Relaxed structures from a DFT study of interstitial Zn at the As core of the perfect 60° dislocation in GaAs (F-43m)

They can include metastable forms and reference structures, such as a clean host or a free molecule. Learned potentials proposed many of the starting structures, and made any amorphous part.

The defect in the dipole's cell (As288Ga288Zn), relaxed in r2SCAN:
577
Lattice="18.9511 -19.7375 -0.8986 22.6495 19.7375 0.508 0 0 16.0337" pbc="T T T"
As 24.825 -0.432 -0.222
As 23.016 -3.706 0.015
Ga 18.337 -2.875 -0.002
Ga 25.322 -2.869 0.019
Ga 23.182 -6.17 0.142
As 16.098 -3.746 0.075
As 20.638 -16.859 0.204
Ga 23.02 -16.026 0.195
As 23.192 -13.558 0.23
Ga 25.556 -12.757 0.247
As 25.606 -10.267 0.232
Ga 20.931 -9.452 0.218
As 20.875 -6.99 0.16
As 27.958 -6.919 0.211
Ga 16.269 -6.191 0.213
As 30.335 -3.434 0.192
Ga 16.123 -16.038 0.262
As 16.279 -13.583 0.32
Ga 18.583 -12.741 0.258
As 18.626 -10.284 0.26
Ga 27.955 -9.44 0.274
Ga 30.299 -5.991 0.276
Ga 14.073 -9.486 0.376
As 14.016 -7.063 0.38
Ga 11.656 -3.048 0.41
As 11.166 -0.662 0.438
As 11.788 -10.291 0.501
Ga 32.873 -2.738 0.494
Ga 9.474 -6.371 0.609
As 7.162 -7.049 0.715
As 9.469 -3.982 0.722
As 40.416 -0.436 0.661
As 33.5 -0.318 0.736
Ga 35.91 0.444 0.69
As 36.461 2.867 0.833
Ga 5.176 -2.853 0.86
As 5.725 -0.435 1.047
Ga 1.184 0.444 1.044
Ga 32.14 3.969 1.005
Ga 34.447 7.041 0.953
Ga 8.149 0.383 1.069
As 8.848 2.781 1.109
As 29.904 3.111 1.143
As 32.134 6.357 1.056
Ga 27.566 7.077 1.238
Ga 29.817 10.28 1.157
Ga 11.404 3.499 1.321
As 11.327 6.031 1.264
Ga 13.668 6.938 1.341
As 13.661 9.457 1.285
As 27.525 9.497 1.253
Ga 25.334 13.593 1.332
Ga 25.452 3.745 1.417
As 18.421 6.163 1.42
As 25.318 6.19 1.355
Ga 20.723 6.991 1.411
As 20.676 9.452 1.379
Ga 16.006 10.28 1.355
Ga 22.979 10.287 1.351
As 23.03 12.742 1.376
As 16.064 12.766 1.358
Ga 18.424 13.561 1.397
As 25.506 16.044 1.407
As 16.32 2.849 1.531
As 23.218 2.863 1.515
Ga 18.606 3.7 1.531
As 18.617 16.024 1.457
Ga 20.991 16.865 1.462
As 14.472 -0.534 1.588
Ga 16.708 0.399 1.687
Ga 23.623 0.424 1.738
As 21.366 -0.437 1.756
As 28.274 -0.357 1.777
As 19.52 -3.713 2.024
Ga 21.796 -2.877 1.988
As 26.605 -3.655 2.067
Ga 14.943 -2.936 2.071
Ga 28.949 -2.77 2.125
Ga 30.268 0.905 2.066
Ga 19.534 -16.022 2.215
Ga 22.043 -12.734 2.234
As 22.095 -10.267 2.225
Ga 24.424 -9.449 2.225
As 17.422 -7.01 2.219
As 24.389 -6.973 2.162
Ga 19.7 -6.169 2.155
Ga 26.717 -6.136 2.19
As 17.198 -16.885 2.253
As 19.712 -13.563 2.255
Ga 15.184 -12.732 2.337
As 29.119 -10.311 2.303
Ga 17.486 -9.458 2.267
As 31.475 -6.883 2.313
As 15.203 -10.297 2.365
Ga 12.876 -6.276 2.404
As 12.762 -3.862 2.395
Ga 10.642 -9.524 2.528
Ga 33.852 -6.12 2.457
As 34.01 -3.635 2.506
As 10.617 -7.124 2.584
Ga 36.446 -2.862 2.567
Ga 6.075 -6.207 2.744
As 36.963 -0.432 2.684
Ga 39.344 0.421 2.673
As 6.157 -3.775 2.841
Ga 8.457 -3.089 2.773
Ga 32.569 0.73 2.784
Ga 35.463 3.788 2.856
As 35.543 6.21 2.935
As 2.275 -0.413 3.032
As 33.172 3.085 2.977
As 9.053 -0.723 3.078
Ga 4.659 0.437 3.054
As 5.211 2.866 3.091
Ga 7.665 3.626 3.119
Ga 31 7.115 3.083
As 30.967 9.516 3.138
Ga 28.764 3.906 3.165
As 7.764 6.119 3.157
As 28.721 6.313 3.225
Ga 10.143 6.899 3.246
As 24.117 9.46 3.347
Ga 12.489 10.323 3.267
Ga 26.397 10.308 3.274
As 26.426 12.744 3.32
As 12.686 2.716 3.357
As 26.602 2.916 3.427
As 14.888 6.13 3.372
As 21.892 6.165 3.42
Ga 17.216 6.972 3.409
Ga 24.168 7.012 3.364
As 17.183 9.449 3.368
Ga 19.512 10.268 3.383
As 19.572 12.733 3.398
Ga 21.902 13.567 3.39
Ga 24.434 16.892 3.427
Ga 13.156 0.249 3.462
Ga 15.008 3.647 3.464
Ga 22.063 3.71 3.511
As 22.098 16.024 3.453
As 19.796 2.863 3.554
As 17.912 -0.442 3.736
Ga 20.173 0.415 3.726
Ga 27.046 0.5 3.728
As 24.826 -0.431 3.785
As 23.016 -3.704 4.022
Ga 18.343 -2.878 4.01
Ga 25.323 -2.868 4.027
Ga 23.181 -6.166 4.148
As 16.107 -3.754 4.094
As 20.645 -16.86 4.207
Ga 23.029 -16.027 4.202
As 23.192 -13.559 4.237
As 25.607 -10.273 4.239
Ga 20.93 -9.451 4.225
As 20.876 -6.989 4.167
As 27.957 -6.919 4.221
Ga 16.272 -6.196 4.226
As 30.335 -3.435 4.201
Ga 16.119 -16.038 4.267
As 16.278 -13.585 4.325
Ga 25.557 -12.766 4.257
Ga 18.581 -12.74 4.265
As 18.626 -10.283 4.266
Ga 27.953 -9.439 4.288
Ga 30.299 -5.992 4.287
Ga 14.074 -9.487 4.385
As 14.018 -7.065 4.389
Ga 11.646 -3.022 4.414
As 11.139 -0.647 4.394
As 11.789 -10.292 4.508
Ga 32.872 -2.739 4.503
Ga 9.474 -6.374 4.615
As 7.162 -7.051 4.723
As 9.471 -3.991 4.729
As 40.425 -0.437 4.663
As 33.496 -0.318 4.745
Ga 35.906 0.444 4.698
As 36.458 2.866 4.84
Ga 5.168 -2.855 4.873
Ga 1.198 0.442 5.042
Ga 32.141 3.969 5.013
Ga 34.448 7.04 4.961
As 5.705 -0.438 5.068
Ga 8.129 0.34 5.056
As 8.823 2.749 5.138
As 32.134 6.357 5.063
As 29.905 3.11 5.151
Ga 27.566 7.077 5.247
Ga 29.816 10.279 5.165
Ga 11.36 3.455 5.309
As 11.317 6.005 5.275
As 13.658 9.446 5.293
As 27.525 9.496 5.262
Ga 25.331 13.59 5.341
Ga 25.456 3.746 5.428
As 18.411 6.156 5.428
As 25.319 6.19 5.364
Ga 13.654 6.924 5.351
Ga 20.716 6.985 5.418
As 20.671 9.446 5.387
Ga 16.002 10.272 5.363
Ga 22.975 10.283 5.358
As 23.027 12.739 5.385
As 16.062 12.761 5.365
Ga 18.422 13.557 5.404
As 25.5 16.042 5.418
As 16.263 2.839 5.508
As 23.224 2.862 5.529
Ga 18.565 3.691 5.523
As 18.618 16.021 5.463
Ga 20.992 16.864 5.466
As 14.456 -0.54 5.567
Ga 16.684 0.392 5.69
Ga 23.629 0.423 5.749
As 21.374 -0.438 5.768
As 28.274 -0.357 5.785
As 19.525 -3.716 6.034
Ga 21.8 -2.879 5.999
As 26.604 -3.656 6.077
Ga 14.934 -2.93 6.077
Ga 28.949 -2.77 6.134
Ga 30.268 0.904 6.077
Ga 19.528 -16.022 6.215
Ga 22.041 -12.732 6.242
As 22.093 -10.266 6.232
Ga 24.422 -9.445 6.229
As 17.426 -7.016 6.228
As 24.387 -6.97 6.168
Ga 19.703 -6.171 6.165
Ga 26.717 -6.136 6.2
As 17.194 -16.885 6.256
As 19.71 -13.563 6.261
Ga 15.186 -12.738 6.344
As 29.118 -10.321 6.312
Ga 17.488 -9.463 6.277
As 31.474 -6.889 6.322
As 15.206 -10.305 6.37
Ga 12.872 -6.272 6.407
As 12.752 -3.858 6.395
Ga 10.642 -9.528 6.535
Ga 33.851 -6.124 6.465
As 34.01 -3.638 6.513
As 10.616 -7.13 6.59
Ga 36.446 -2.863 6.573
As 36.964 -0.433 6.688
Ga 39.346 0.419 6.674
Ga 6.072 -6.21 6.752
Ga 8.456 -3.101 6.773
Ga 32.57 0.73 6.794
As 6.154 -3.779 6.85
Ga 35.464 3.787 6.865
As 35.543 6.209 6.944
As 2.261 -0.416 7.042
As 33.173 3.085 6.986
As 9.046 -0.735 7.068
Ga 4.639 0.436 7.072
As 5.197 2.863 7.107
Ga 7.649 3.617 7.142
Ga 31 7.114 7.091
As 30.967 9.514 7.146
Ga 28.767 3.904 7.174
As 7.758 6.112 7.168
As 28.722 6.311 7.233
Ga 10.138 6.886 7.26
Ga 12.487 10.316 7.278
Ga 26.394 10.306 7.282
As 26.423 12.74 7.329
Ga 13.139 0.238 7.438
As 12.668 2.707 7.356
As 26.605 2.914 7.437
As 14.88 6.122 7.381
As 21.886 6.162 7.427
Ga 17.207 6.967 7.418
Ga 24.164 7.008 7.371
As 17.178 9.444 7.377
As 24.113 9.457 7.355
Ga 19.507 10.264 7.391
As 19.568 12.729 7.405
Ga 21.897 13.564 7.398
Ga 24.424 16.889 7.436
As 19.772 2.86 7.55
Ga 14.991 3.638 7.468
Ga 22.045 3.707 7.513
As 22.09 16.021 7.46
As 17.913 -0.445 7.734
Ga 20.17 0.414 7.73
Ga 27.046 0.498 7.739
As 24.827 -0.432 7.797
As 23.017 -3.706 8.033
Ga 18.341 -2.88 8.016
Ga 25.323 -2.869 8.037
As 16.106 -3.759 8.095
As 20.626 -16.861 8.21
Ga 23 -16.024 8.206
As 23.188 -13.556 8.244
As 25.604 -10.262 8.242
Ga 20.93 -9.452 8.235
As 20.875 -6.99 8.178
As 27.958 -6.922 8.229
Ga 16.274 -6.2 8.232
Ga 23.182 -6.17 8.159
As 30.335 -3.436 8.209
Ga 16.124 -16.039 8.277
As 16.279 -13.585 8.336
Ga 18.582 -12.742 8.275
Ga 25.551 -12.749 8.259
As 18.626 -10.285 8.278
Ga 27.956 -9.444 8.299
Ga 30.299 -5.994 8.295
Ga 14.076 -9.498 8.388
As 14.022 -7.079 8.383
Ga 11.638 -3.025 8.415
As 11.126 -0.65 8.384
As 11.788 -10.295 8.516
Ga 32.873 -2.739 8.511
Ga 9.472 -6.384 8.619
As 7.158 -7.056 8.73
As 9.469 -4.004 8.729
As 40.413 -0.439 8.67
Ga 35.912 0.444 8.706
As 33.501 -0.319 8.753
As 36.461 2.866 8.849
Ga 5.155 -2.859 8.878
Ga 1.18 0.441 9.048
Ga 32.141 3.968 9.022
Ga 34.447 7.038 8.97
As 5.691 -0.447 9.075
Ga 8.129 0.305 9.054
As 32.134 6.356 9.072
As 8.796 2.732 9.156
As 29.906 3.109 9.16
Ga 29.814 10.275 9.172
Ga 11.329 3.444 9.312
As 11.31 5.996 9.291
Ga 27.564 7.074 9.254
As 13.654 9.439 9.304
As 27.522 9.493 9.269
Ga 25.325 13.586 9.349
Ga 25.45 3.743 9.433
As 18.406 6.153 9.436
As 25.317 6.187 9.371
Ga 13.648 6.914 9.362
Ga 20.712 6.982 9.426
As 20.668 9.443 9.395
Ga 15.998 10.268 9.372
Ga 22.971 10.28 9.366
As 23.022 12.736 9.392
As 16.06 12.757 9.374
Ga 18.419 13.555 9.413
As 25.491 16.037 9.425
As 14.471 -0.557 9.546
As 16.254 2.834 9.516
As 23.217 2.861 9.53
Ga 18.557 3.688 9.529
As 18.614 16.019 9.471
Ga 20.988 16.862 9.475
Ga 16.692 0.387 9.688
As 21.366 -0.438 9.778
As 28.275 -0.358 9.795
Ga 23.623 0.422 9.758
As 19.521 -3.714 10.044
Ga 21.797 -2.879 10.007
As 26.605 -3.656 10.085
Ga 14.943 -2.939 10.083
Ga 28.949 -2.771 10.142
Ga 30.27 0.903 10.084
Ga 19.533 -16.024 10.231
As 22.094 -10.268 10.242
Ga 24.424 -9.45 10.241
As 17.422 -7.011 10.241
As 24.389 -6.974 10.179
Ga 19.701 -6.17 10.175
Ga 26.717 -6.137 10.208
As 17.197 -16.886 10.269
As 19.711 -13.565 10.272
Ga 22.042 -12.735 10.251
As 29.118 -10.331 10.322
Ga 17.486 -9.46 10.287
As 31.474 -6.89 10.33
Ga 15.185 -12.734 10.355
As 15.203 -10.299 10.383
Ga 12.88 -6.304 10.401
As 12.768 -3.896 10.374
Ga 10.64 -9.532 10.544
Ga 33.85 -6.123 10.473
As 34.01 -3.638 10.522
As 10.614 -7.135 10.597
Ga 36.446 -2.863 10.583
As 36.965 -0.433 10.699
Ga 39.347 0.419 10.687
Ga 6.062 -6.219 10.757
Ga 8.427 -3.116 10.751
Ga 32.572 0.73 10.801
As 6.13 -3.793 10.858
Ga 35.465 3.787 10.874
As 2.245 -0.418 11.045
As 33.174 3.085 10.995
As 35.543 6.209 10.953
As 8.89 -0.752 11.119
Ga 4.62 0.424 11.08
As 5.161 2.857 11.099
Ga 7.584 3.65 11.124
Ga 30.998 7.111 11.099
Ga 28.763 3.903 11.181
As 7.752 6.135 11.161
As 28.719 6.309 11.241
As 30.964 9.511 11.154
Ga 10.149 6.867 11.296
Ga 12.483 10.314 11.288
Ga 26.391 10.301 11.289
As 26.415 12.734 11.336
Ga 13.232 0.293 11.422
As 12.671 2.713 11.37
As 26.601 2.913 11.443
As 14.876 6.125 11.396
As 21.886 6.161 11.434
Ga 17.205 6.966 11.428
Ga 24.164 7.006 11.378
As 17.178 9.443 11.385
As 24.111 9.454 11.362
Ga 19.507 10.263 11.4
As 19.567 12.728 11.414
Ga 21.896 13.563 11.407
Ga 24.42 16.887 11.445
Ga 14.999 3.644 11.489
Ga 22.047 3.706 11.518
As 22.087 16.02 11.469
As 19.775 2.861 11.553
As 17.899 -0.439 11.748
Ga 20.162 0.415 11.741
Ga 27.045 0.498 11.746
As 24.825 -0.433 11.804
As 23.016 -3.706 12.041
Ga 18.34 -2.873 12.026
Ga 25.322 -2.869 12.045
As 11.159 -0.83 12.014
As 16.102 -3.747 12.11
As 20.637 -16.862 12.228
Ga 23.017 -16.027 12.222
Ga 20.93 -9.452 12.244
As 20.875 -6.991 12.186
As 27.958 -6.92 12.236
Ga 16.268 -6.192 12.245
Ga 23.182 -6.17 12.167
As 30.336 -3.435 12.217
Ga 16.123 -16.038 12.287
As 16.279 -13.584 12.345
As 23.19 -13.559 12.255
Ga 25.555 -12.763 12.271
Ga 18.583 -12.742 12.284
As 18.626 -10.285 12.286
As 25.607 -10.27 12.255
Ga 27.956 -9.441 12.302
Ga 30.299 -5.992 12.302
Ga 14.073 -9.488 12.403
As 14.015 -7.065 12.403
Ga 11.637 -3.172 12.41
As 11.787 -10.292 12.527
Ga 32.874 -2.739 12.519
Ga 9.461 -6.402 12.629
As 7.148 -7.065 12.738
As 9.432 -4.019 12.721
As 40.419 -0.438 12.683
Ga 35.911 0.444 12.715
As 33.5 -0.318 12.762
Ga 5.143 -2.852 12.885
As 36.461 2.866 12.858
Zn 7.956 0.433 13.029
Ga 32.14 3.968 13.031
Ga 34.447 7.04 12.979
As 5.66 -0.457 13.084
Ga 1.19 0.44 13.065
As 8.733 2.794 13.111
As 32.134 6.357 13.081
As 29.905 3.11 13.168
Ga 29.81 10.268 13.181
As 11.321 5.921 13.301
Ga 27.562 7.071 13.263
As 13.656 9.439 13.311
As 27.518 9.489 13.278
Ga 11.348 3.228 13.417
Ga 25.449 3.743 13.441
As 18.415 6.159 13.444
As 25.315 6.186 13.379
Ga 13.623 6.912 13.372
Ga 20.718 6.986 13.433
As 20.671 9.447 13.404
Ga 15.998 10.271 13.38
Ga 22.974 10.282 13.375
As 23.023 12.737 13.402
As 16.061 12.76 13.382
Ga 18.421 13.557 13.421
Ga 25.325 13.586 13.358
As 25.487 16.035 13.436
As 16.272 2.855 13.536
As 23.216 2.861 13.538
Ga 18.572 3.693 13.534
As 18.616 16.021 13.48
Ga 20.99 16.864 13.486
As 14.416 -0.51 13.598
Ga 16.668 0.403 13.699
As 21.366 -0.438 13.784
As 28.274 -0.357 13.802
Ga 23.623 0.423 13.765
Ga 21.797 -2.879 14.015
Ga 10.81 0.684 13.955
As 19.521 -3.714 14.051
As 26.604 -3.656 14.093
Ga 14.932 -2.907 14.086
Ga 28.949 -2.77 14.15
Ga 30.269 0.904 14.092
Ga 19.534 -16.024 14.24
Ga 24.425 -9.45 14.248
As 17.423 -7.012 14.247
As 24.389 -6.974 14.187
Ga 19.701 -6.169 14.182
Ga 26.717 -6.136 14.215
As 17.198 -16.885 14.279
As 19.712 -13.564 14.281
Ga 22.043 -12.735 14.26
As 22.095 -10.268 14.25
As 29.12 -10.319 14.325
Ga 17.487 -9.46 14.295
As 31.475 -6.885 14.337
Ga 15.185 -12.734 14.363
As 15.204 -10.299 14.392
Ga 12.872 -6.281 14.427
As 12.761 -3.862 14.418
Ga 33.852 -6.121 14.481
As 34.011 -3.636 14.531
Ga 10.641 -9.526 14.554
As 10.612 -7.126 14.61
Ga 36.447 -2.862 14.592
As 36.966 -0.432 14.708
Ga 39.348 0.42 14.697
Ga 6.073 -6.208 14.768
Ga 8.464 -3.118 14.776
Ga 32.571 0.73 14.81
As 6.153 -3.775 14.858
Ga 35.464 3.787 14.882
As 33.173 3.085 15.003
As 35.543 6.209 14.962
As 9.042 -0.73 15.124
As 2.25 -0.415 15.071
Ga 4.627 0.432 15.082
As 5.192 2.86 15.124
Ga 7.634 3.643 15.131
Ga 30.999 7.113 15.109
Ga 28.763 3.905 15.19
As 7.761 6.13 15.187
As 28.72 6.311 15.25
Ga 10.154 6.885 15.242
As 30.966 9.515 15.164
Ga 12.486 10.32 15.289
Ga 26.395 10.307 15.299
As 26.424 12.742 15.345
As 14.913 6.17 15.395
As 21.888 6.163 15.443
Ga 17.232 6.996 15.434
Ga 24.166 7.009 15.388
As 17.193 9.466 15.394
As 24.115 9.458 15.371
Ga 19.519 10.277 15.408
As 19.574 12.739 15.423
Ga 21.901 13.569 15.416
As 12.824 2.815 15.457
As 26.601 2.915 15.451
Ga 15.106 3.707 15.547
Ga 22.051 3.707 15.528
As 22.091 16.025 15.481
Ga 24.424 16.892 15.457
Ga 13.223 0.338 15.552
As 19.779 2.864 15.565
As 17.898 -0.44 15.748
Ga 20.161 0.417 15.745
Ga 27.045 0.499 15.754
